{"compound": "gaseous SbCl2(NEt2)", "system": "name: dichloro(diethylamido)antimony", "method": "ωB97M-V//ωB97X-D3(BJ)", "Sb(5p) character of the attached electron's orbital at the anion's equilibrium geometry [%]": 75, "Cl(3p) character of the attached electron's orbital at the anion's equilibrium geometry [%]": 11, "N(2p) character of the attached electron's orbital at the anion's equilibrium geometry [%]": 9, "root-mean-square orbital radius r_rms of the excess electron (relaxed anion) [Å]": 2.0}